Relaxed structures from a DFT study of Ga on As's site at the Ga core of the perfect 60° dislocation in GaAs (F-43m)

They can include metastable forms and reference structures, such as a clean host or a free molecule. Learned potentials proposed many of the starting structures, and made any amorphous part.

The defect in the dipole's cell (As287Ga289), relaxed in r2SCAN:
576
Lattice="18.9511 -19.7375 -0.8986 22.6495 19.7375 0.508 0 0 16.0337" pbc="T T T"
As 23.033 -3.701 0.001
Ga 18.345 -2.877 -0.007
Ga 25.341 -2.867 -0.005
Ga 23.191 -6.167 0.135
As 16.107 -3.746 0.086
As 20.635 -16.86 0.223
Ga 23.017 -16.026 0.214
As 23.186 -13.56 0.241
As 25.606 -10.28 0.228
Ga 20.933 -9.447 0.225
As 20.883 -6.985 0.161
As 27.96 -6.931 0.196
Ga 16.274 -6.185 0.227
As 30.337 -3.459 0.155
Ga 16.124 -16.024 0.29
As 16.279 -13.569 0.343
Ga 25.552 -12.771 0.252
Ga 18.584 -12.733 0.277
As 18.628 -10.277 0.274
Ga 27.953 -9.45 0.264
Ga 30.302 -6.011 0.256
Ga 14.074 -9.462 0.399
As 14.015 -7.042 0.399
Ga 11.641 -3.01 0.424
As 11.134 -0.635 0.386
As 11.787 -10.262 0.528
Ga 32.863 -2.764 0.472
Ga 9.471 -6.361 0.631
As 7.157 -7.041 0.734
As 40.395 -0.433 0.681
As 9.466 -3.979 0.753
As 33.484 -0.322 0.823
Ga 35.927 0.452 0.751
Ga 5.156 -2.853 0.885
As 36.46 2.882 0.866
Ga 34.449 7.074 0.988
As 5.692 -0.437 1.082
Ga 8.123 0.331 1.074
Ga 1.173 0.443 1.06
As 8.818 2.741 1.141
Ga 32.133 4.017 1.077
As 32.133 6.398 1.083
As 29.926 3.105 1.162
As 11.316 5.993 1.247
Ga 27.58 7.06 1.217
Ga 29.812 10.291 1.171
Ga 11.359 3.444 1.263
As 25.331 6.176 1.335
Ga 13.654 6.911 1.321
As 13.659 9.43 1.27
As 27.528 9.485 1.251
Ga 22.973 10.28 1.349
Ga 25.323 13.594 1.345
Ga 25.475 3.728 1.38
As 18.412 6.146 1.399
Ga 20.717 6.979 1.393
As 20.669 9.441 1.374
Ga 16.004 10.256 1.351
As 16.061 12.741 1.362
As 23.021 12.738 1.386
Ga 18.414 13.557 1.403
As 25.488 16.045 1.43
As 14.451 -0.542 1.54
As 16.263 2.83 1.452
As 23.237 2.853 1.477
Ga 18.567 3.681 1.476
As 18.598 16.026 1.464
Ga 20.973 16.864 1.478
As 21.413 -0.438 1.716
As 28.321 -0.37 1.726
Ga 16.685 0.383 1.655
Ga 23.686 0.415 1.67
As 19.531 -3.711 2.018
As 26.617 -3.662 2.045
Ga 21.808 -2.88 1.973
Ga 14.935 -2.925 2.072
Ga 28.966 -2.787 2.092
Ga 30.288 0.907 2.11
Ga 19.533 -16.02 2.237
Ga 22.04 -12.733 2.247
As 22.095 -10.267 2.231
Ga 24.426 -9.455 2.222
As 17.427 -7.005 2.23
As 24.394 -6.979 2.155
Ga 19.706 -6.166 2.157
Ga 26.722 -6.143 2.176
As 17.196 -16.879 2.281
As 19.71 -13.561 2.274
As 29.119 -10.328 2.288
Ga 17.489 -9.451 2.283
As 31.476 -6.901 2.297
Ga 15.187 -12.715 2.362
As 15.203 -10.282 2.386
Ga 12.87 -6.252 2.421
As 12.749 -3.84 2.407
Ga 33.85 -6.129 2.454
As 34 -3.637 2.504
Ga 10.638 -9.503 2.555
As 10.612 -7.107 2.609
Ga 36.435 -2.868 2.583
As 36.963 -0.435 2.741
Ga 39.342 0.425 2.706
Ga 6.066 -6.198 2.761
Ga 8.452 -3.09 2.8
As 6.147 -3.768 2.864
Ga 32.57 0.761 2.871
Ga 35.479 3.808 2.894
As 33.189 3.108 3.018
As 35.545 6.229 2.964
As 9.04 -0.723 3.101
As 2.245 -0.413 3.062
Ga 4.629 0.438 3.086
As 5.196 2.863 3.115
Ga 7.648 3.617 3.141
Ga 30.991 7.14 3.108
Ga 28.765 3.916 3.158
As 7.758 6.108 3.162
As 28.718 6.322 3.223
Ga 10.139 6.881 3.23
As 30.962 9.538 3.159
As 12.673 2.702 3.305
As 14.885 6.113 3.348
Ga 24.17 7.002 3.343
As 24.114 9.453 3.342
Ga 12.489 10.306 3.252
Ga 26.392 10.309 3.268
As 26.419 12.746 3.329
Ga 13.149 0.233 3.424
As 26.61 2.907 3.401
Ga 14.998 3.629 3.415
As 21.892 6.155 3.398
Ga 17.214 6.956 3.393
As 17.183 9.432 3.362
Ga 19.509 10.262 3.38
As 19.564 12.73 3.405
Ga 21.893 13.565 3.402
As 19.781 2.852 3.502
Ga 22.055 3.698 3.467
As 22.078 16.025 3.473
Ga 24.414 16.891 3.451
As 17.919 -0.446 3.702
As 24.839 -0.44 3.744
Ga 20.185 0.407 3.681
Ga 27.059 0.487 3.667
As 23.024 -3.711 4.008
Ga 18.343 -2.879 3.999
Ga 25.331 -2.877 4.002
Ga 23.186 -6.174 4.143
As 16.105 -3.749 4.093
As 20.636 -16.861 4.234
Ga 23.018 -16.027 4.224
As 25.607 -10.28 4.237
Ga 20.93 -9.451 4.233
As 20.878 -6.991 4.169
As 27.959 -6.931 4.206
Ga 16.272 -6.188 4.234
As 30.338 -3.453 4.179
Ga 16.124 -16.03 4.3
As 23.187 -13.56 4.25
Ga 25.552 -12.771 4.261
Ga 18.581 -12.737 4.285
As 18.625 -10.281 4.282
Ga 27.954 -9.45 4.274
Ga 30.302 -6.01 4.27
As 16.276 -13.575 4.351
Ga 14.071 -9.468 4.405
As 14.014 -7.047 4.406
Ga 11.641 -3.008 4.433
As 11.134 -0.633 4.395
As 11.786 -10.275 4.532
Ga 32.864 -2.753 4.509
Ga 9.47 -6.357 4.64
As 7.156 -7.032 4.742
As 40.399 -0.435 4.708
As 9.466 -3.976 4.762
As 33.496 -0.329 4.799
Ga 35.9 0.45 4.752
Ga 5.154 -2.853 4.894
As 36.463 2.872 4.876
Ga 32.139 3.988 5.044
Ga 34.446 7.058 4.988
As 5.688 -0.437 5.093
Ga 8.121 0.332 5.083
Ga 1.175 0.442 5.078
As 29.901 3.132 5.149
As 32.132 6.376 5.083
As 8.817 2.741 5.15
Ga 27.552 7.101 5.233
Ga 29.808 10.301 5.18
Ga 11.36 3.444 5.271
As 11.316 5.994 5.255
As 25.316 6.187 5.348
Ga 13.656 6.912 5.328
As 13.659 9.432 5.276
As 27.516 9.516 5.263
Ga 25.448 3.74 5.396
As 18.417 6.143 5.408
Ga 20.721 6.978 5.403
As 20.672 9.442 5.384
Ga 16.003 10.263 5.355
Ga 22.975 10.279 5.358
As 23.021 12.738 5.396
As 16.058 12.754 5.364
Ga 18.417 13.555 5.415
Ga 25.324 13.589 5.355
As 25.486 16.043 5.441
As 14.456 -0.541 5.548
As 16.267 2.829 5.461
As 23.216 2.857 5.491
Ga 18.572 3.678 5.487
As 18.602 16.022 5.486
Ga 20.977 16.863 5.492
As 21.37 -0.446 5.735
As 28.28 -0.37 5.726
Ga 16.692 0.383 5.663
Ga 23.623 0.417 5.703
As 19.525 -3.717 6.026
Ga 21.801 -2.886 5.981
As 26.605 -3.667 6.055
Ga 14.937 -2.925 6.08
Ga 28.948 -2.786 6.104
Ga 30.249 0.919 6.056
Ga 19.529 -16.022 6.247
As 22.092 -10.27 6.239
Ga 24.423 -9.459 6.231
As 17.423 -7.01 6.238
As 24.39 -6.983 6.163
Ga 19.702 -6.171 6.165
Ga 26.717 -6.148 6.185
As 17.191 -16.884 6.292
As 19.706 -13.564 6.282
Ga 22.037 -12.736 6.255
As 29.118 -10.331 6.297
Ga 17.484 -9.455 6.29
As 31.475 -6.907 6.306
Ga 15.18 -12.722 6.368
As 15.199 -10.287 6.393
Ga 12.871 -6.252 6.427
As 12.75 -3.84 6.414
Ga 33.849 -6.134 6.467
As 33.996 -3.644 6.527
Ga 10.639 -9.505 6.557
As 10.613 -7.108 6.615
Ga 36.427 -2.867 6.601
Ga 39.315 0.423 6.724
Ga 6.067 -6.197 6.771
Ga 8.453 -3.088 6.808
As 36.923 -0.43 6.76
Ga 32.535 0.731 6.827
As 6.149 -3.767 6.873
Ga 35.459 3.795 6.896
As 33.169 3.084 7.008
As 35.538 6.218 6.968
As 9.042 -0.723 7.108
As 2.238 -0.414 7.081
Ga 4.626 0.436 7.099
As 5.193 2.861 7.126
Ga 28.733 3.953 7.137
Ga 30.99 7.141 7.1
Ga 7.647 3.615 7.15
As 7.757 6.106 7.171
As 28.706 6.351 7.219
Ga 10.139 6.879 7.239
As 30.962 9.54 7.16
As 12.674 2.702 7.312
Ga 12.489 10.301 7.26
Ga 26.391 10.312 7.291
As 26.42 12.747 7.344
Ga 13.152 0.233 7.431
As 26.598 2.911 7.403
Ga 14.999 3.628 7.423
As 14.886 6.112 7.355
As 21.892 6.156 7.414
Ga 17.215 6.956 7.398
Ga 24.169 7.004 7.363
As 17.183 9.433 7.365
As 24.114 9.454 7.356
Ga 19.509 10.263 7.39
As 19.563 12.732 7.419
Ga 21.892 13.566 7.413
As 19.783 2.853 7.52
Ga 22.058 3.699 7.49
As 22.073 16.026 7.49
Ga 24.411 16.889 7.464
As 17.915 -0.446 7.72
As 24.817 -0.442 7.749
Ga 20.178 0.407 7.709
Ga 27.031 0.486 7.667
As 23.016 -3.715 8.017
Ga 18.344 -2.879 8.01
Ga 25.32 -2.878 8.011
As 16.106 -3.748 8.102
As 20.628 -16.863 8.246
Ga 23.013 -16.029 8.235
As 25.603 -10.285 8.245
Ga 20.927 -9.454 8.241
As 20.874 -6.994 8.177
As 27.952 -6.94 8.213
Ga 16.272 -6.187 8.242
Ga 23.181 -6.178 8.151
As 30.325 -3.473 8.18
Ga 16.113 -16.031 8.307
As 23.183 -13.563 8.259
Ga 25.549 -12.775 8.27
Ga 18.576 -12.738 8.293
As 18.622 -10.283 8.289
Ga 27.95 -9.458 8.282
Ga 30.294 -6.026 8.278
As 16.271 -13.577 8.358
Ga 14.072 -9.466 8.411
As 14.014 -7.045 8.413
Ga 11.642 -3.009 8.441
As 11.137 -0.634 8.401
As 11.788 -10.269 8.537
Ga 32.84 -2.783 8.536
Ga 9.472 -6.358 8.646
As 7.158 -7.035 8.75
As 40.363 -0.431 8.732
As 9.467 -3.977 8.769
As 33.417 -0.34 8.798
Ga 35.851 0.446 8.786
Ga 5.157 -2.854 8.904
As 36.451 2.866 8.88
Ga 32.135 4.01 9.019
Ga 34.446 7.065 8.988
As 5.694 -0.439 9.101
Ga 8.124 0.331 9.091
Ga 1.154 0.442 9.094
As 29.876 3.213 9.122
As 32.13 6.395 9.08
As 8.818 2.74 9.158
Ga 29.812 10.297 9.187
Ga 11.36 3.442 9.279
As 11.316 5.991 9.263
Ga 13.655 6.907 9.335
Ga 27.565 7.084 9.258
As 13.659 9.424 9.283
As 27.523 9.504 9.279
Ga 25.476 3.735 9.423
As 18.414 6.146 9.418
As 25.325 6.182 9.364
Ga 20.719 6.978 9.415
As 20.671 9.441 9.393
Ga 16.003 10.255 9.36
Ga 22.974 10.28 9.37
As 16.059 12.741 9.371
As 23.022 12.737 9.405
Ga 18.41 13.561 9.428
Ga 25.324 13.59 9.367
As 25.49 16.042 9.449
As 16.264 2.83 9.472
As 23.236 2.858 9.511
Ga 18.568 3.681 9.499
As 18.582 16.033 9.512
Ga 20.96 16.865 9.507
As 14.453 -0.541 9.559
As 28.262 -0.392 9.695
Ga 16.687 0.384 9.677
Ga 23.654 0.419 9.733
As 21.392 -0.44 9.757
Ga 30.201 0.96 9.85
As 19.528 -3.714 10.037
Ga 21.805 -2.882 9.994
As 26.595 -3.674 10.06
Ga 14.937 -2.924 10.089
Ga 28.938 -2.814 10.104
As 22.088 -10.272 10.247
Ga 24.419 -9.463 10.239
As 17.424 -7.008 10.247
As 24.384 -6.987 10.171
Ga 19.704 -6.168 10.174
Ga 26.711 -6.156 10.192
As 17.174 -16.883 10.304
Ga 19.518 -16.024 10.257
As 19.701 -13.564 10.29
Ga 22.033 -12.738 10.263
As 29.114 -10.339 10.305
Ga 17.485 -9.454 10.298
As 31.471 -6.927 10.31
Ga 15.177 -12.721 10.374
As 15.199 -10.286 10.4
Ga 12.873 -6.251 10.436
As 12.751 -3.84 10.423
Ga 33.844 -6.148 10.467
Ga 10.642 -9.502 10.565
As 10.615 -7.107 10.623
As 33.958 -3.675 10.554
Ga 36.376 -2.858 10.623
Ga 39.259 0.427 10.749
Ga 6.069 -6.201 10.78
Ga 8.454 -3.091 10.816
As 36.825 -0.407 10.828
Ga 32.409 0.77 10.792
As 6.15 -3.771 10.881
Ga 35.448 3.796 10.894
As 33.15 3.095 10.984
As 35.533 6.221 10.97
As 9.042 -0.725 11.117
As 2.246 -0.416 11.08
Ga 4.631 0.436 11.103
As 5.194 2.86 11.133
Ga 30.999 7.145 11.11
Ga 7.647 3.614 11.158
Ga 28.804 3.92 11.205
As 7.755 6.103 11.179
As 28.729 6.326 11.246
Ga 10.137 6.874 11.246
As 30.966 9.542 11.169
As 12.672 2.701 11.321
Ga 12.486 10.291 11.264
Ga 26.395 10.307 11.302
Ga 13.149 0.233 11.441
As 26.65 2.895 11.423
Ga 14.996 3.629 11.432
As 14.883 6.113 11.365
As 21.893 6.156 11.422
Ga 17.212 6.958 11.408
Ga 24.171 7.004 11.372
As 17.18 9.434 11.376
As 24.115 9.454 11.365
Ga 19.507 10.261 11.397
As 19.563 12.727 11.423
As 26.422 12.743 11.354
Ga 21.892 13.563 11.42
As 19.784 2.855 11.528
Ga 22.06 3.699 11.499
As 22.078 16.022 11.492
Ga 24.414 16.887 11.469
As 17.917 -0.444 11.729
Ga 20.181 0.409 11.719
Ga 27.137 0.468 11.715
As 24.888 -0.429 11.778
As 23.028 -3.706 12.027
Ga 18.346 -2.877 12.019
Ga 25.336 -2.872 12.028
As 16.107 -3.746 12.111
As 20.629 -16.862 12.249
Ga 23.013 -16.03 12.24
Ga 20.93 -9.448 12.25
As 20.88 -6.988 12.187
As 27.937 -6.963 12.22
Ga 23.187 -6.171 12.161
As 30.281 -3.55 12.173
Ga 16.115 -16.013 12.32
As 23.18 -13.565 12.267
Ga 25.545 -12.78 12.278
Ga 18.579 -12.731 12.302
As 18.625 -10.276 12.299
As 25.596 -10.293 12.254
Ga 27.94 -9.471 12.29
Ga 16.275 -6.184 12.251
Ga 30.272 -6.065 12.278
As 16.272 -13.562 12.368
Ga 14.077 -9.461 12.42
As 14.017 -7.041 12.422
Ga 11.642 -3.01 12.45
As 11.136 -0.635 12.412
As 11.792 -10.262 12.547
Ga 32.727 -2.773 12.518
Ga 9.473 -6.36 12.656
As 40.385 -0.437 12.713
As 7.159 -7.039 12.76
As 9.467 -3.979 12.779
Ga 33.221 -0.407 12.77
Ga 35.705 0.554 12.849
Ga 5.157 -2.855 12.911
As 36.442 2.916 12.902
Ga 32.163 4.03 13.011
Ga 34.46 7.074 12.996
As 5.694 -0.439 13.107
Ga 8.124 0.33 13.098
Ga 1.167 0.442 13.087
Ga 30.779 0.731 13.142
As 32.146 6.407 13.093
As 8.818 2.74 13.166
As 29.984 3.067 13.151
Ga 29.814 10.293 13.199
Ga 11.359 3.443 13.288
As 11.315 5.992 13.272
Ga 13.653 6.91 13.346
Ga 27.575 7.075 13.27
As 13.657 9.428 13.294
As 27.527 9.496 13.29
Ga 25.481 3.733 13.408
As 18.413 6.146 13.425
As 25.329 6.181 13.367
Ga 20.718 6.979 13.421
As 20.67 9.441 13.401
Ga 16.001 10.26 13.372
Ga 22.973 10.279 13.377
As 16.055 12.745 13.382
As 23.022 12.736 13.413
Ga 18.41 13.554 13.429
Ga 25.324 13.589 13.374
As 16.263 2.831 13.479
As 23.242 2.855 13.513
Ga 18.567 3.681 13.506
As 18.592 16.021 13.497
As 25.49 16.041 13.456
Ga 20.966 16.86 13.505
As 14.452 -0.542 13.567
As 28.579 -0.331 13.681
Ga 16.686 0.384 13.684
Ga 23.669 0.415 13.736
As 21.402 -0.438 13.76
As 19.532 -3.71 14.045
Ga 21.81 -2.879 14.001
As 26.618 -3.654 14.074
Ga 14.936 -2.925 14.098
Ga 28.962 -2.78 14.093
Ga 24.425 -9.455 14.248
As 24.395 -6.976 14.181
Ga 19.708 -6.164 14.183
Ga 26.724 -6.14 14.2
As 17.187 -16.88 14.304
Ga 19.527 -16.02 14.262
As 19.706 -13.561 14.298
Ga 22.037 -12.733 14.272
As 22.093 -10.267 14.256
As 29.116 -10.335 14.314
Ga 17.492 -9.445 14.309
As 17.428 -7.001 14.256
As 31.473 -6.914 14.321
Ga 15.194 -12.702 14.39
As 15.206 -10.271 14.412
Ga 12.871 -6.253 14.445
As 12.75 -3.841 14.432
Ga 33.852 -6.141 14.489
As 33.982 -3.665 14.506
Ga 10.641 -9.508 14.576
As 10.613 -7.111 14.633
Ga 36.405 -2.865 14.602
As 36.909 -0.42 14.734
Ga 39.308 0.425 14.722
Ga 6.068 -6.2 14.788
Ga 8.453 -3.091 14.825
As 6.149 -3.77 14.89
Ga 32.919 0.831 14.855
Ga 35.48 3.851 14.929
As 33.161 3.204 15.045
As 35.547 6.263 14.994
As 9.04 -0.725 15.126
As 2.246 -0.414 15.083
Ga 4.631 0.437 15.109
As 5.195 2.861 15.139
Ga 30.997 7.13 15.124
Ga 7.647 3.615 15.166
Ga 28.821 3.838 15.178
As 7.756 6.104 15.188
As 28.743 6.265 15.233
As 30.965 9.529 15.18
As 12.671 2.701 15.33
Ga 10.138 6.877 15.256
Ga 12.487 10.3 15.278
Ga 26.394 10.309 15.306
Ga 13.147 0.233 15.449
As 26.641 2.896 15.411
Ga 14.995 3.629 15.44
As 14.883 6.113 15.373
As 21.892 6.156 15.427
Ga 17.211 6.958 15.416
Ga 24.172 7.001 15.374
As 17.18 9.434 15.385
As 24.116 9.452 15.371
Ga 19.506 10.261 15.405
As 19.563 12.728 15.429
As 26.421 12.744 15.361
Ga 21.891 13.564 15.426
As 19.784 2.854 15.531
Ga 22.06 3.7 15.497
As 22.078 16.023 15.496
Ga 24.414 16.89 15.475
Ga 27.221 0.497 15.629
As 17.917 -0.444 15.734
As 24.952 -0.421 15.744
Ga 20.182 0.408 15.719
